Computed values

C2 Mo1 Ta1 (space group R3m) was studied in PBEsol, where its elastic-constant Debye temperature T_D equals 619.8 K. Ag2 Ru5 (space group I4/mmm) was studied in N12, where its cell volume per atom equals 14.5 Å³ per atom.